Pb4GeTe5 (R-3m), (11-20) facet, 4.5 Å film by r2SCAN -> CBM depth below vacuum 3.60 eV
Fe2HfSi2 (Pbcm), (010) facet, 3.5 Å film by PBEsol -> net magnetization 0.17 μB per atom
Mn3PtN (P-4m2), neutral Pt vacancy, 40-atom cell by PBEsol -> mean radial displacement of the defect's first coordination shell (positive outward) 0.027 Å, maximum change in position of a host atom 0.067 Å
HfZrNbN2 (R3m) by r2SCAN+SOC -> formation energy per atom -1.48 eV atom⁻¹
HfTa3V8 (P3m1), neutral Ta-site vacancy (next to 1 Hf, 3 Ta and 12 V), 36-atom cell by r2SCAN -> mean radial displacement of the defect's first coordination shell (positive outward) 0.050 Å, maximum change in position of a host atom 0.089 Å
Ni2In3Sn (Pn-3m) by HSE06 (remark: doubtful) -> density of states within about 0.4 eV of the Fermi energy 0.387 states/eV per atom, mixing enthalpy with respect to Fm-3m NiSn2 and Fm-3m NiIn2 -16.85 meV atom⁻¹
Ti2TaNbAl12 (P4/mmm), Hg substituting for Al (next to 8 Al and 4 Nb), 4.17% Hg by r2SCAN -> a 3.852 Å, c lattice constant 17.20 Å, mean dopant-site bond length (CN = 12) 2.857 Å, volume change per atom 1.749 %
Ga3Al2P4Sb (Imm2), (010) surface, 5.9 Å film by MVS (remark: doubtful) -> vacuum work function 5.10 eV
Ta4VMo (P4/mmm) by PET-MAD-S 1.6 (machine-learned potential) -> atomic volume 17.0 Å³ per atom
Hf2Ta2SSe7 (P3m1) by r2SCAN+D3(BJ) -> a 3.606 Å, c lattice constant 24.72 Å
A15 V3Al, Re at the Al position, 12.5% Re by r2SCAN -> density of states within about 0.4 eV of the Fermi energy 1.272 states/eV per atom
CaPd2Sn (P63/mmc), Pb substituting for Sn, 1 in 8 by rev-vdW-DF2 -> density of states within about 0.4 eV of the Fermi energy 0.510 states/eV per atom
Sr2OTe (Cmcm) by HSE06 -> a 4.260 Å, lattice parameter b 14.81 Å, c lattice constant 7.247 Å, calculated density 4.631 g/cm3, average nearest-neighbour interatomic distance 2.660 Å, average distance from Te to its 17 nearest neighbors 3.849 Å
RuPtNi3Al5 (P4mm), Zn at the Al position (site 2 of 5), 1 in 20 by r2SCAN+rVV10 (remark: doubtful: it includes the strain energy of another functional's geometry) -> substitutional energy 0.82 eV
Ba2Sr2PBr5 (Immm) by optB88-vdW (remark: doubtful: it includes the strain energy of another functional's geometry) -> mixing enthalpy with respect to C2/m Sr4PBr5 and C2/m Ba4PBr5 -29.23 meV atom⁻¹
ZrTiI5Br (Cm) by r2SCAN (remark: doubtful: the k-mesh, or the interpolation on it, may be too coarse) -> net magnetization 0.10 μB per atom
Cu2HgSnSeTe3 (Cm), As substituting for Se, 1 in 4 by PBEsol -> density of states within about 0.4 eV of the Fermi energy 0.251 states/eV per atom
InAl4N4As (I-4) by PBEsol -> electron effective mass 0.20 m_0
Sr2Ag3AlSn4 (P-4m2) by r2SCAN -> density of states within about 0.4 eV of the Fermi energy 0.256 states/eV per atom
NaMnO4 (P21/c), Cr substituting for Mn, 1 in 4 by PBEsol -> total magnetic moment per cell 1 μ_B, largest local spin magnetic moment μ_spin 0.376 μ_B
Ba3Lu2O6 (I4/mmm), (101) surface, 8.4 Å film by r2SCAN+rVV10 -> ionization potential 4.26 eV
CaMgAu2, (10-10) surface slab, about 9 Å thick (on the ordered crystal's own axes), with Zn for the outermost Au by r2SCAN -> vacuum work function 3.48 eV
ScHfIrPd (F-43m), (110) facet, 9.2 Å film by HSE06 (remark: doubtful: it includes the strain energy of another functional's geometry) -> surface energy per unit area 1.48 J m⁻²
Y2AuSi2 (P4/mbm), (100) surface, 10.2 Å film by r2SCAN+rVV10 -> density of states within about 0.2 eV of the Fermi energy 0.486 states/eV per atom
La3Mn2N5 (Immm) by r2SCAN (remark: not the ground state) -> density of states within about 0.2 eV of the Fermi energy 0.550 states/eV per atom, spin polarisation in the vicinity of the Fermi level 54.16 %, largest local spin magnetic moment μ_spin 2.865 μ_B
ScIn2Se4 (R-3m), ultrathin sheet, 1 layer by PET-OMat-S (machine-learned potential) (remark: doubtful: it includes the strain energy of another functional's geometry) -> formation energy per atom -0.86 eV atom⁻¹
AuSn4 (I41/a), (110) facet, 8.8 Å film by BEEF-vdW -> vacuum work function 4.20 eV
LiSr3IrO6 (R-3c), Pd at the Ir position, 1 in 4 by r2SCAN -> density of states within about 0.4 eV of the Fermi energy 0.230 states/eV per atom, spin polarisation in the vicinity of the Fermi level -97.07 %, total magnetic moment per cell 7 μ_B, largest local spin magnetic moment μ_spin 1.131 μ_B
K3Nb2BiO9 (P-3m1), neutral K-site vacancy (site 1 of 2), 30-atom cell by SCAN+rVV10 -> total magnetic moment per cell 0.988 μ_B, largest local spin magnetic moment μ_spin 0.096 μ_B
WTiC2 (P31m), (10-10) facet, 5.9 Å film by MACE-MPA-0 (machine-learned potential) -> surface energy per unit area 1.74 J m⁻²
Mg5Ag4Cu (P4/mmm), neutral Ag-site vacancy (8-fold site), 40-atom cell by r2SCAN -> density of states within about 0.4 eV of the Fermi energy 0.278 states/eV per atom
NiSnTe4 (P2/m), neutral Te-site vacancy (next to 2 Ni), 24-atom cell by LDA -> density of states within about 0.4 eV of the Fermi energy 0.520 states/eV per atom